Computed values

With DFT-r2SCAN, we obtain for GB diffusion of Ru in the Σ5 (210)[001] symmetric tilt GB of fcc Cu (remark: this method missed its lab check) an energy of the substitutional Ru above the most stable state of Ru there of 0.00 eV, an energy of the pair of substitutional Ru and a vacancy on Cu sites above the most stable state of Ru there of 0.41 eV and an energy of the Ru interstitial or interstitialcy above the most stable state of Ru there of 0.19 eV. Calculations on Ru diffusion along the Σ3 (112)[1-10] symmetric tilt grain boundary in bcc Mo with RPBE (remark: the same calculation in r2SCAN missed its lab check) yield an energy of the substitutional Ru above the most stable state of Ru there of 0.00 eV and an energy of the pair of substitutional Ru and a vacancy on Mo sites above the most stable state of Ru there of 2.25 eV.